Calculated properties

1. Tl5FeCl8 [F-43m]: r²SCAN+U+rVV10 energy separation to the next valence band of the same spin 0.00 eV
2. Mn3O2(BO3) [Pbam]: r²SCAN+U shifted to the HSE06 gap calculated offset of the absorption onset above the band gap 0.07 eV, E_onset (direct absorption, α = 10/μm) 1.98 eV, optical absorption coefficient for vertical transitions at a wavelength of 589 nm 20 per μm, ideal solar cell efficiency η (thickness L = 0.5 μm, direct absorption) 24.5 %
3. LiAgOsBr6 [P-31c]: r²SCAN+rVV10 closest Os–Br contact distance 2.49 angstrom, closest Li–Br contact distance 2.65 angstrom, closest Ag–Br contact distance 2.83 angstrom
4. C4H6AgN3O5 [Pnma]: r²SCAN+rVV10 ratio of bulk to shear moduli (K/G) 4.79, P-wave velocity VP 3.59 km/s, transverse sound velocity 1.45 km/s, average elastic wave velocity vm 1.64 km/s, TD 231 K, minimum lattice thermal conductivity 0.80 W/(m·K)